Computed values

| formula | case | functional | remark | result |
|---|---|---|---|---|
| amorphous HfO$_{2}$ with 6.7 OH per 100 Å² of surface | reaction O-H* + HfCp2Cl2 → O-Hf(C5H5)Cl2* + CpH (HfCp2Cl2 = dichlorobis(cyclopentadienyl)hafnium) at a full inhibitor layer of aniline (bound by aniline + OH* → C6H6N* + H2O; 4.2 per nm²), less one molecule per cell,, surface cell area 1.19 nm² | HSE06-D3(BJ)//r²SCAN+rVV10 | not checked against measurements; one patch of a glass that a learned potential made; other bonds change too | reaction energy to the adsorbed products, relative to the separated reactants 0.04 eV; E(separated products) − E(separated reactants) 0.14 eV |
| reaction SiBr3Cl* → SiBr2Cl* + Br* on Si-terminated ZrSi2(021) (axes c < a < b) | - | rev-vdW-DF2 | not checked against measurements | ΔE$_{r}$ (each adsorbed species calculated separately) -1.84 eV |
| bare W(110) | reaction BuCCH → C6H9* + H* (by C-H scission; BuCCH = 1-hexyne), 1.13 nm² cell | RPBE//r²SCAN+rVV10 | not checked against measurements | reaction energy to the adsorbed products, relative to the separated reactants -3.21 eV |
| otherwise clean Si(001)-2×1, with one Sb atom as the first atom's partner in its dimer | reaction Cl* + H* → HCl(g) (recombinative desorption) at neighbouring atoms of two dimers in one row (Si-Cl and Si-H), 2.36 nm² cell | rev-vdW-DF2//r²SCAN+rVV10 | not checked against measurements | overall reaction energy, products separated 2.73 eV; ΔE$_{r}$ to the adsorbed product state, prior to desorption 2.46 eV; E$_{des}$ (product) 0.27 eV |
| *Al(CH$_{3}$)$_{2}$ + *TiBr$_{4}$ → *Al(CH$_{3}$)$_{2}$Br + *TiBr$_{3}$ on Al-terminated Al$_{3}$Ti(110) | - | optB88-vdW//rev-vdW-DF2 | this method puts whole depositions too far uphill; the program warned about an electronic state; an adsorbate has partly split | ΔE$_{r}$ (each adsorbed species calculated separately) 0.23 eV |
| bond-breaking step that turns adsorbed Si$_{3}$H$_{8}$ into adsorbed SiH$_{3}$SiH$_{2}$SiH$_{2}$ plus hydrogen adatom on Ni/Si-terminated NiSi(111) | - | rev-vdW-DF2 | not checked against measurements | ΔE$_{r}$ (each adsorbed species calculated separately) -1.22 eV |
| otherwise H-covered Si(001)-2×1 | reaction Si2H5* + H* → SiH2* + SiH4(g) (elimination from an adsorbed fragment; the group's SiH3 leaves with the other site's H, and its Si atom bonds to that site) at the two atoms of one dimer (Si-Si2H5 and Si-H), 2.36 nm² cell | RPBE//r²SCAN+rVV10 | not checked against measurements | overall reaction energy, products separated 1.07 eV; ΔE$_{r}$ to the adsorbed product state, prior to desorption 1.25 eV; E$_{des}$ (product) -0.18 eV |
| model SiOCH: methylated a-SiO$_{2}$, 2.8 Si-CH$_{3}$ nm⁻², 1.4 OH nm⁻² | reaction BuCHCH2 → C6H12(CH3)* (in which the surface's Si-C bond parts, with what it took from the surface in brackets; BuCHCH2 = 1-hexene), surface cell area 1.45 nm² | ωB97M-V//r²SCAN+rVV10 | not checked against measurements; one patch of a glass that a learned potential made; the slab may have a lower form | reaction energy to the adsorbed products, relative to the separated reactants -1.20 eV |
| bare TiN(100) | reaction Ru(EtCp)2 → C14H17Ru* + H* (by C-H scission, on the surface's metal atoms; Ru(EtCp)2 = bis(ethylcyclopentadienyl)ruthenium) at a full inhibitor layer of dichlorodimethylsilane (bound by SiMe2Cl2 → SiC2H6Cl* + Cl*; 1.7 per nm²), less one molecule per cell,, 1.78 nm² cell | optB88-vdW//r²SCAN+rVV10 | not checked against measurements; its electronic state is in doubt; other bonds change too | reaction energy to the adsorbed products, relative to the separated reactants -0.35 eV |
| decomposition of adsorbed RuH(PF$_{2}$)$_{2}$ to adsorbed RuH(PF$_{2}$) and adsorbed PF$_{2}$ on the Ru(0001) surface | - | RPBE//rev-vdW-DF2 | this method puts whole depositions too far uphill | ΔE$_{r}$ (each adsorbed species calculated separately) -0.08 eV |
| decomposition of adsorbed Al(acac)(CH$_{3}$CH(CH$_{2}$)CH$_{3}$)2 to adsorbed Al(acac)(CH$_{3}$CH(CH$_{2}$)CH$_{3}$) and adsorbed CH$_{3}$CH(CH$_{2}$)CH$_{3}$ on the Al/Rh-terminated (110) surface of RhAl | acac: acetylacetonate | rev-vdW-DF2 | this method puts whole depositions too far uphill | ΔE$_{r}$ (each adsorbed species calculated separately) -0.52 eV |
| Cu$_{2}$O(100) slab with 5.6 bridge-bonded OH per nm² (native Cu oxide model) | reaction O-H* + HfCpCl3 → O-Hf(C5H5)Cl2* + HCl (HfCpCl3 = trichloro(cyclopentadienyl)hafnium), surface cell area 1.43 nm² | HSE06-D3(BJ)//r²SCAN+rVV10 | not checked against measurements | reaction energy to the adsorbed products, relative to the separated reactants -1.06 eV; E(separated products) − E(separated reactants) -0.86 eV; byproduct desorption energy, E$_{des}$ 0.20 eV |
| Mo(110) with 5.4 Cl/nm² on the terrace | etch step *MoOCl2 + *Cl → MoOCl3(g) (the Mo is an adatom, and takes Cl from the terrace), 1.12 nm² supercell | r²SCAN+rVV10 | not checked against measurements; the open-shell product is less sure | ΔE$_{rxn}$ including desorption of the products 5.03 eV; E$_{des}$ of the product from its lowest-energy adsorbed state found 5.09 eV |
| bond-breaking step that turns adsorbed CH$_{3}$CCHCCH into adsorbed CH$_{2}$CCHCCH plus hydrogen adatom on Al/Ir-terminated IrAl(110) | - | optB88-vdW//rev-vdW-DF2 | not checked against measurements | ΔE$_{r}$ (each adsorbed species calculated separately) 0.10 eV |
| bare C54-TiSi2(001) | reaction [C4H9S]* + Hf(NMe2)4 → NMe2* + [C4H9S]Hf(NMe2)3 (Hf(NMe2)4 = tetrakis(dimethylamido)hafnium) at a full inhibitor layer of butanethiol (bound by BuSH → C4H9S* + H*; 5.1 per nm²), less one molecule per cell,, 1.57 nm² cell | optB88-vdW//r²SCAN+rVV10 | not checked against measurements; the slab has a lower form | E(separated products) − E(separated reactants) 1.30 eV |
| amorphous Al$_{2}$O$_{3}$ with 7.2 OH per 100 Å² of surface | reaction Mo(cht)(CO)3 → Mo(cht)(CO)2* + CO (Mo(cht)(CO)3 = tricarbonyl(cycloheptatriene)molybdenum) at a full inhibitor layer of (dimethylamino)trimethylsilane (bound by SiMe3(NMe2) + H* → SiC3H9* + C2H7N; 2.7 per nm²), less one molecule per cell,, surface cell area 1.11 nm² | rev-vdW-DF2//r²SCAN+rVV10 | not checked against measurements; one patch of a glass that a learned potential made; the slab has a lower form | reaction energy to the adsorbed products, relative to the separated reactants 0.11 eV; E(separated products) − E(separated reactants) 0.39 eV |
| the reaction CH2C(O)O* → CH2* + CO2* on Ni(111) | - | r²SCAN+rVV10//rev-vdW-DF2 | not checked against measurements | ΔE$_{r}$ (each adsorbed species calculated separately) 0.60 eV |
| *BH$_{2}$N(C(CH$_{3}$)(NCH(CH$_{3}$)$_{2}$))(CH(CH$_{3}$)$_{2}$) → *BHN(C(CH$_{3}$)(NCH(CH$_{3}$)$_{2}$))(CH(CH$_{3}$)$_{2}$) + *H step on copper (111) | - | r²SCAN+rVV10//rev-vdW-DF2 | not checked against measurements | ΔE$_{r}$ (each adsorbed species calculated separately) 0.27 eV |
| fragmentation of adsorbed CH$_{3}$NCH$_{2}$ into CH$_{3}$N and CH$_{2}$ adspecies on Al-terminated Al$_{3}$Ta(110) | - | RPBE//rev-vdW-DF2 | not checked against measurements | ΔE$_{r}$ (each adsorbed species calculated separately) -0.71 eV |
| surface step CH$_{3}$C(C)CCH$_{3}$(ads) → CH$_{3}$C(C)CCH$_{2}$(ads) + H(ads) on CsCl-structured RuSi(110) with mixed Ru/Si termination | - | rev-vdW-DF2 | not checked against measurements | ΔE$_{r}$ (each adsorbed species calculated separately) 0.27 eV |
| otherwise hydrogen-covered (000$\bar{1}$) face of 4H-SiC | reaction SiH3* + H* → SiH2* + H2(g) (elimination from an adsorbed fragment; the group's H leaves with the other site's H) at two neighbouring top atoms (C-SiH3 and C-H), cell area 0.98 nm² | HSE06-D3(BJ)//r²SCAN+rVV10 | not checked against measurements | energy of reaction including desorption of the gaseous product 2.04 eV; reaction energy (to the adsorbed products, before desorption) 1.95 eV; energy cost of releasing the product molecule from the surface into the gas phase 0.08 eV |
| cyclo[CH(O)CHCHCHCH]_ad + O_ad → cyclo[CCHCH(O)CHCH]_ad + OH_ad on the (211) surface of Ir | - | optB88-vdW//rev-vdW-DF2 | not checked against measurements | ΔE$_{r}$ (each adsorbed species calculated separately) 0.73 eV |
| bond-breaking step that turns adsorbed CoH(PF$_{3}$)$_{2}$ into adsorbed Co(PF$_{3}$)$_{2}$ plus hydrogen adatom on Al/Co-terminated CoAl(110) | - | r²SCAN+rVV10//rev-vdW-DF2 | this method puts whole depositions too far uphill; the slab's lower magnetic state isn't used | ΔE$_{r}$ (each adsorbed species calculated separately) -0.22 eV |
| clean 2×1 Si(001) with all top-layer sites occupied by germanium | reaction Si (adatom) + Ge (top layer) → Si (top layer) + Ge (adatom) (an adatom's exchange into the top layer), 2.36 nm² supercell | rev-vdW-DF2//r²SCAN+rVV10 | not checked against measurements | reaction energy -0.09 eV; reaction energy into the product at the optimal site identified -0.30 eV |
| loss of Cl from Al(N(CH$_{3}$)$_{2}$)3Cl* to form Al(N(CH$_{3}$)$_{2}$)3* + Cl* on the NiAl(110) facet with a mixed aluminum–nickel top layer | - | optB88-vdW//rev-vdW-DF2 | this method puts whole depositions too far uphill | ΔE$_{r}$ (each adsorbed species calculated separately) -0.04 eV |
| elementary step cyclo[CH(SiH$_{3}$)CHCHCHCH]_ads → cyclo[CH(SiH$_{2}$)CHCHCHCH]_ads + H_ads at the Si-terminated NiSi$_{2}$(111) surface | - | r²SCAN+rVV10//rev-vdW-DF2 | not checked against measurements | ΔE$_{r}$ (each adsorbed species calculated separately) -0.70 eV |
| clean ($\bar{1}$11)-oriented slab of monoclinic ZrO$_{2}$ | etch step *Zr + *OH + HCl(g) → *Zr-Cl + H2O(g) (HCl turning OH into H2O; once the site has reacted with 1 HCl), 1.33 nm² supercell | RPBE//r²SCAN+rVV10 | not checked against measurements; other bonds change too | energy of reaction between the separated reactants and the separated products -0.10 eV; minimum ΔE$_{rxn}$ over the sites sampled (separated reactants → separated products) -0.15 eV; reaction energy of the product desorption step 0.19 eV |
| reaction Sc(acac)* → Sc(CH3C(O)CHC(CH2)O)* + H* on Sc/Si-terminated ScSi(010) (axes c < a < b) | acac: acetylacetonate | r²SCAN+rVV10//rev-vdW-DF2 | this method puts whole depositions too far uphill; the program warned about an electronic state | ΔE$_{r}$ (each adsorbed species calculated separately) 0.30 eV |
| surface reaction CH$_{3}$CH$_{2}$CH$_{3}$* → CH$_{3}$CH$_{2}$CH$_{2}$* + H* on the Si-terminated PtSi(011) surface (axes b < a < c) | - | rev-vdW-DF2 | not checked against measurements | ΔE$_{r}$ (each adsorbed species calculated separately) -1.04 eV |
| Na$_{2}$Si$_{2}$O$_{5}$ glass | reaction Si-O + H2O → Si-OH + H-O of one molecule with one Si-O bond, one reaction site chosen for a low transition state: 1.57 Å bond, attacked Si 4-fold coordinated by O, leaving O linked to 1 Si and 3 Na, making angles of 92°, 100° and 147° with the bond | r²SCAN on r²SCAN+rVV10 geometries | the same calculation in r2SCAN+rVV10 missed its lab check on reaction energies; a learned potential made the glass; other bonds change too; the search is unsure in glasses with a metal; the attacked bond doesn't fully break | ΔE$_{rxn}$ (vs. free molecule + empty glass, negative = favourable) -0.62 eV |
| reaction dmbd* → CH3C(CH2)C(CH2)CH2* + H* on Al-terminated RuAl(100) | dmbd: 2,3-dimethylbutadiene | rev-vdW-DF2 | not checked against measurements | ΔE$_{r}$ (each adsorbed species calculated separately) 0.31 eV |
| MoO$_{2}$(NH$_{2}$)Cl(ad) → MoO$_{2}$(NH)Cl(ad) + H(ad) on β-Mo$_{2}$N(001) (Mo/N-terminated) | - | r²SCAN+rVV10//rev-vdW-DF2 | this method puts whole depositions too far uphill; the program warned about an electronic state | ΔE$_{r}$ (each adsorbed species calculated separately) 0.48 eV |